According to r2SCAN meta-GGA, substitutional carbon on the silicon site (C_{Si}) in nickel(II) orthosilicate (Fd-3m) (site fraction 1/4) has a substitution energy of 7.04 eV.
According to PET-OMAD-S (machine-learned potential), substitutional antimony on the germanium site (Sb_{Ge}) in Ti5Ge3 (P-31m) (site fraction 1/18) has a substitution energy of 0.67 eV.
At the PET-OMat-S (machine-learned potential) level, substitutional bismuth on the hafnium site (Bi_{Hf}) in rocksalt hafnium monocarbide (site fraction 1/16) shows a substitution energy of 7.69 eV.
At the mBEEF level, substitutional germanium on the antimony site (Ge_{Sb}) in AuSnSb (F-43m) (site fraction 1/8) (remark: doubtful: it includes the strain energy of another functional's geometry) shows a substitution energy of 0.23 eV.
According to HSE06 hybrid DFT, substitutional tantalum on the indium site (Ta_{In}) in A15 Nb3In (site fraction 1/8) has a substitution energy of -0.79 eV.
At the HSE06 hybrid DFT level, substitutional barium on the cesium site (Ba_{Cs}) (18-fold site) in Cs2PdBi2 (C2/c) (site fraction 1/12) shows a substitution energy of -0.17 eV.
At the PET-OMat-S+D3(BJ) (machine-learned potential) level, substitutional germanium on the aluminum site (Ge_{Al}) (site 2 of 2) in ordered In0.5Al0.5Sb (R3m) (site fraction 1/8) shows a substitution energy of 0.71 eV.
According to BEEF-vdW, substitutional nitrogen on the oxygen site (N_{O}) in La2O (P4/mmm) (site fraction 1/8) (remark: doubtful: it includes the strain energy of another functional's geometry) has a substitution energy of 3.05 eV.
At the PET-OMat-S (machine-learned potential) level, substitutional copper on the cobalt site (Cu_{Co}) in Y2CoZn (Fm-3m) (site fraction 1/8) shows a substitution energy of -0.32 eV.
At the SG4 level, substitutional germanium on the tin site (Ge_{Sn}) in TiV5Sn2 (P-4m2) (site fraction 1/8) shows a substitution energy of -0.91 eV.
According to HSE06 hybrid DFT, substitutional gold on the nickel site (Au_{Ni}) in monoclinic nickel(II) tungstate (site fraction 1/4) (remark: not the ground state) has a substitution energy of 5.26 eV.
At the DFT (PBEsol) level, Al substituting for Si (site 2 of 2) in W2TiSi2C5 (P3m1) (1 in 8) shows a substitution energy of -0.03 eV.
According to DFT-LDA, substitutional indium on the mercury site (In_{Hg}) (site 2 of 2) in ordered Cd0.2Hg0.8Te (Cm) (site fraction 1/12) (remark: doubtful) has a substitution energy of 0.13 eV.
At the PET-OMAD-S (machine-learned potential) level, P substituting for Te in Sc5Si2Te (Fmmm) (1 in 4) shows a substitution energy of -0.22 eV.
According to HSE06 hybrid DFT, substitutional hafnium on the niobium site (Hf_{Nb}) in BFN (P4/mmm) (site fraction 1/4) (remark: not the ground state; doubtful: it includes the strain energy of another functional's geometry) has a substitution energy of -0.72 eV.
At the r2SCAN meta-GGA level, Cu substituting for Zn (site 2 of 3) in Zn2SiO4-V (Imma) (1 in 8) shows a substitution energy of 2.10 eV.
At the PET-OMat-S (machine-learned potential) level, substitutional palladium on the nickel site (Pd_{Ni}) (next to 1 Pt and 7 Si) in PtNi3Si5 (P3m1) (site fraction 1/12) shows a substitution energy of 0.29 eV.
According to BEEF-vdW, Ru substituting for Rh in Ir2RhGa4 (I4/mmm) (1 in 4) (remark: doubtful: it includes the strain energy of another functional's geometry) has a substitution energy of 0.48 eV.
According to MS-B86bl, Sb substituting for P (next to 3 Mo and 3 W) in TaW2MoP4 (P3m1) (1 in 16) (remark: doubtful: it includes the strain energy of another functional's geometry) has a substitution energy of 2.65 eV.
According to DFT (PBEsol), substitutional strontium on the potassium site (Sr_{K}) in KLaO2 (P63/mmc) (site fraction 1/8) has a substitution energy of 0.16 eV.
At the DFT (PBEsol) level, Al substituting for O (site 3 of 9) in Ba2Ru7O18 (P-1) (1 in 18) shows a substitution energy of 0.31 eV.
According to N12, substitutional indium on the manganese site (In_{Mn}) in MnFe2Al (I4/mmm) (site fraction 1/8) (remark: doubtful: it includes the strain energy of another functional's geometry) has a substitution energy of 1.63 eV.
At the N12 level, substitutional selenium on the niobium site (Se_{Nb}) in rhombohedral potassium niobium oxide (site fraction 1/9) (remark: doubtful: it includes the strain energy of another functional's geometry) shows a substitution energy of 8.57 eV.
According to DFT-LDA, substitutional iodine on the selenium site (I_{Se}) in Cu2HgGeS2Se2 (C2) (site fraction 1/8) (remark: doubtful: it includes the strain energy of another functional's geometry) has a substitution energy of 0.39 eV.